According to r2SCAN, a Mn dopant on a Ti site in Ru3Nb2Ti [P4/mmm, tetragonal] (1 in 4) has a lattice constant a of 3.103 Å, a lattice constant c of 9.522 Å, a mean distance from the doped site to its 8 nearest neighbours of 2.694 Å and a change in volume per atom of -0.048 %.
According to HISS, Co3Ga4 [C2/m] has a density of states within about 0.4 eV of the Fermi level of 0.437 states/eV per atom.
At the LDA level, a neutral native Ga interstitial in Ga2Ca3Ge2 [Immm, orthorhombic] (35-atom cell, from the pure elements) (remark: doubtful: it includes the strain energy of another functional's geometry) shows a formation energy of 1.11 eV.
According to r2SCAN, the (10-10) surface of In2AlAs3 [P63mc] (10.9 Å film) has a surface energy of 0.54 J/m2.
At the HSEsol level, As2SSe2 [R-3m, rhombohedral] shows a computed band gap of 0.90 eV. Experimentally, As2SSe2 (amorphous) has an optical gap of 1.62 eV (298 K, glass; edge at 15% transmission, 0.178 cm thick (absorption about 8 cm-1), optical transmission).
According to WC, a neutral Cu vacancy in Al3CuNi2 [P2_1/m, monoclinic] (24-atom cell) has a density of states within about 0.4 eV of the Fermi level of 0.317 states/eV per atom.
According to r²SCAN+D3(BJ), a Be dopant on a B site (site 1 of 4) in beta-B3Si (1 in 48) (remark: doubtful: the cell isn't fully relaxed) has a net spin moment of the cell of 0.996 μB and a largest spin moment on one atom of 0.089 μB.
At the optB88-vdW level, HfPt3La2Ge4 [C222, orthorhombic] shows a density of states within about 0.4 eV of the Fermi level of 0.395 states/eV per atom.
According to r²SCAN+SOC, I substituting for Te (next to 3 Cu and 2 Ti) in a sheet of Cu2TiTe3 (5.56% I) has a density of states within about 0.4 eV of the Fermi level of 0.384 states/eV per atom.
At the r2SCAN level, a S dopant on a Se site (next to 4 Ca and 2 Y) in YCaSe2 [P4/mmm, tetragonal] (12.5% S) shows a density of states within about 0.4 eV of the Fermi level of 0.315 states/eV per atom.
According to HSE06, a (11-20)-oriented film of AlCoRh2 (about 8 Å thick, with Pt for the outermost Al) has a computed band gap of 0.00 eV.
At the vdW-DF2 level, BaAg4Sb2 [P42/mnm] shows a density of states within about 0.4 eV of the Fermi level of 0.260 states/eV per atom.
At the PBEsol level, Bi2CuRb5 [R-3m, rhombohedral] (remark: doubtful: the gap is so narrow that the bands may be inverted) shows a mean electron effective mass of 0.12 m_e.
According to EV93, a sheet of orthorhombic SiP2 [Pnma] (3 layers) has a hole mass (harmonic mean over directions) of 1.036 m_e.
At the r2SCAN level, neutral interstitial H in Zn8Ca3Sr [P3m1, trigonal] (36-atom cell) shows a density of states within about 0.4 eV of the Fermi level of 0.413 states/eV per atom.
At the HSE06 level, a (100)-oriented surface of MnK2I5 [I4mm, tetragonal] (12.5 Å film) shows a largest spin moment on one atom of 4.372 μB.
At the PET-OMat-S (machine-learned potential) level, a (001)-oriented surface of CdRb2O2 [Pbcn, orthorhombic] (12.6 Å film) shows a surface energy of 0.30 J/m2.
According to MACE-MPA-0 (machine-learned potential), MnSc2Mg [P4/mmm, tetragonal] has a lowest optical phonon at the zone centre (negative if imaginary) of 118.7 cm⁻¹.
At the PBEsol level, Na substituting for Ti in L12 TiAl3 [Pm-3m] (1 in 8) shows a substitution energy of 1.91 eV.
According to r2SCAN, a (001)-oriented film of Ni2Pt (about 11 Å thick, with Cu for the outermost Ni) has a work function of 5.10 eV.
According to r2SCAN, a (100)-oriented surface of Ga5Mn2 [P4/mbm, tetragonal] (8.7 Å film) (remark: doubtful: it includes the strain energy of another functional's geometry) has a surface energy of 1.09 J/m2.
At the mBEEF level, a (11-20)-oriented surface of CuLaMgP2 [P3m1, trigonal] (8.2 Å film) shows an electron affinity of 2.82 eV.
According to HSE06, a (10-10)-oriented surface of AuCs3O [P6_3/mmc, hexagonal] (20.1 Å film) has an ionization energy of 3.55 eV.
At the HSE06+D3(BJ) level, a 2D form of MnTaTe2 [P2_1/c, monoclinic] (1 layer) shows a computed band gap of 0.00 eV.
At the r2SCAN level, BeMg3Te4 [P-43m, cubic] shows a volume of 30.7 Å³/atom.
According to r2SCAN, LaZr4Se8 [R-3m] has a density of states within about 0.4 eV of the Fermi level of 0.421 states/eV per atom.
At the r2SCAN level, an As dopant on a Ge site in pyrite-type GeN2 [Pa-3, cubic] (1 in 8) shows a computed widest gap near the Fermi level of 0.864 eV and a computed gap between filled and empty levels of 0.000 eV.
According to PET-OMat-S (machine-learned potential), NbHf4C5 [I4/m, tetragonal] has a formation energy of -0.93 eV/atom.
According to HSE06, the (101) surface of SrGa6 [P4/nbm] (9.5 Å film) has a computed band gap of 0.00 eV.
At the BEEF-vdW level, a Ni dopant on a Pt site (14-fold site) in Pt3Sc2Ca [P4/mmm, tetragonal] (1 in 12) shows a substitution energy of 1.38 eV.
According to optB88-vdW, the (10-10) surface of Ta3V3Rh2 [R32] (4.0 Å film) (remark: doubtful: it includes the strain energy of another functional's geometry) has a surface energy of 2.95 J/m2.
At the LDA level, cubic perovskite TaKO3 shows a computed widest gap near the Fermi level of 2.166 eV and a computed gap between filled and empty levels of 2.166 eV. Experimentally, it has a band gap of 3.6 eV (perovskite).